Simulation summary

HSE06+D3 gives SnBeAg2Te4 in I-4, No. 82 a volume of 28.6 Å³ per atom. r²SCAN+rVV10 predicts that titanium pyrophosphate (TiP2O7) in Pba2, No. 32 has a density of 2.78 g/cm³, an energy above competing phases of 116 meV/atom and a cohesive energy of 5.80 eV/atom. When TiP2O7 (cubic, Pa-3) is measured, the density is 3.106 g/cm³ (x-ray data). r²SCAN+DMFT at 600 K with a fixed double counting, paramagnetic, from the conductivity under 0.5 eV gives CoMnEr in Imma, No. 74 (double counting: fixed, bands: r2scan, kelvin: 600, wavelength: 5000) a plasma energy of the conductivity under 0.5 eV by DMFT of 4.07 eV. HSE06 gives ZrSnGe2Se6 in P312 a theoretical band gap of 1.16 eV. r²SCAN predicts that NbBe11LiO13 in P3m1, No. 156 has a formation energy of -2.89 eV per atom. r²SCAN predicts that Mn5Fe2 in C2/c has a bulk modulus of 92 GPa. r²SCAN gives HfB2O5 in P21/c a density of 6.87 g/cm³, an energy above competing phases of -15 meV/atom and a cohesive energy of 7.14 eV/atom. HSE06+D3 predicts that Sb2O(SeO3)2 in Imm2 has a formation energy of -0.92 eV per atom. r²SCAN gives Al9Co3Nd2 in Cmcm, No. 63 a spin polarisation of the current, negative for the minority spin of 0.00 %, a lowest plasma frequency of any direction of 1.89 eV, a highest plasma frequency of any direction of 3.07 eV, a resistivity times mean free path of 24.0 10⁻¹⁶ Ω m², a resistivity times mean free path, along the best axis of 17.6 10⁻¹⁶ Ω m² and a resistivity times mean free path, along the worst axis of 44.7 10⁻¹⁶ Ω m². HSE06 predicts that CuSi2N3 in Cmc21, No. 36 has a theoretical least direct gap of 3.79 eV, a density of 4.52 g/cm³ and an energy above competing phases of 106 meV/atom. r²SCAN gives MoPd2O4 in P2/c, No. 13 a formation energy of -1.30 eV per atom. HSE06 predicts that AlZrO2N in P63/mmc has a volume of 10.7 Å³ per atom. r²SCAN predicts that LiMoO3 in R3c has a magnetic moment of 0.00 μB per atom. r²SCAN+rVV10 gives a (11-21) slab of Mg2LiSbP in P3m1, No. 156 (remark: perhaps lowered by a distortion) a surface energy of 0.35 J/m². r²SCAN+U predicts that cobalt rhodite (CoRh2O4) in Pnma, No. 62 has a density of 7.19 g/cm³ and an energy above competing phases of 99 meV/atom. r²SCAN+rVV10 gives NbSc2B4 in Imm2, No. 44 a volume of 11.2 Å³ per atom.